With PET-OMAD-S (machine-learned potential), we obtain for Al2GaP2As [I-4m2] a bulk modulus B0 of 76 GPa.
With DFT-PBEsol, we obtain for Ag2SrGe2 [I4/mmm] a ρ_calc of 7.147 g/cm^3, an average nearest-neighbor distance of 2.711 angstrom, a lattice parameter along the a axis of 4.419 angstrom, a lattice parameter c of 10.67 angstrom and a Ge-site bond length averaged over the 5 nearest neighbours of 2.601 angstrom. Measurements on it find a = 4.45, c = 10.85 Å (ThCr2Si2 type).
With WC, we obtain for calcium carbodiimide [R-3m] ((0001) in-plane biaxial strain of -0.75%) a calculated energy gap of 3.70 eV.
With PET-OMAD-S (machine-learned potential), we obtain for Ti2MoN3 [I4/mmm] a volume per atom of 9.5 Å3/atom.